Calculations on P on Si's site with added H near the interface of nitrided SiO2 on the polar faces of 4H-SiC (0.7 Å into the 4H-SiC from interface 1, the Si face, (0001), of 4H-SiC against nitrided SiO2) with TASK (remark: one site in one model; shallow levels aren't counted) yield a lowest-formation-energy charge state with the Fermi level at the valence band edge of 4H-SiC of 2 e and a stable defect charge in the n-type limit (EF = E_CBM) of 4H-SiC of 0.00 e.